[HSE06-D3(BJ)//r2SCAN+rVV10] OH-terminated α-cristobalite SiO₂(101), 4.9 single SiOH/nm², reaction O-SiMe2(NMe2)* + H → O-SiMe2(NMeCH2)* + H2 (hydrogen abstraction by a radical; following O-H* + SiMe2(NMe2)2 → O-SiMe2(NMe2)* + HNMe2; the grafted Si is bonded to one O of the surface), 1.63 nm² surface cell (remark: not checked against measurements): adsorption energy of the reactant before it reacts (negative values mean binding) = 0.04 eV, energy of the separated products relative to the separated reactants = -0.29 eV, reaction energy to the adsorbed product state, referenced to the separated reactants, before desorption = -0.34 eV, ΔE_des of the gaseous product = 0.05 eV